Calculated properties

amorphous SiO₂ with a surface OH density of 4.1 nm⁻², loss peak (mostly the O-H stretch of weakly hydrogen-bonded OH bonded to Si; the lower in wavenumber of 2 such) in the infrared difference spectrum (after less before, reacting groups only, field normal to the surface, 20 cm-1 line width) of the step O-H* + O-HfBr3* → (O)2HfBr2* + HBr (earlier: HfBr4 binds at O-H and loses Br as HBr), A_cell = 1.5 nm²
functional: r2SCAN+rVV10
remark: not checked against measurements; one small patch, and a learned potential made the glass; the product may have lower forms
infrared intensity lost (per cell, as that of one line of the same height): 150 km/mol

monoclinic hafnium oxide (space group #14), hafnium–oxygen divacancy, O site with Hf coordination number 3 and average bond distance 2.08 Å, supercell moment 2 μB for charge +2, 1 μB for charge +1
functional: DD-r2SCAN + one-dimensional multiphonon theory with HSE06 coupling
remark: the host also self-traps holes; from an extrapolated curve; such values missed their lab check badly, and real capture can be far faster
direct multiphonon capture cross-section at 300 K (hole capture at charge +1): 2.9e-17 cm²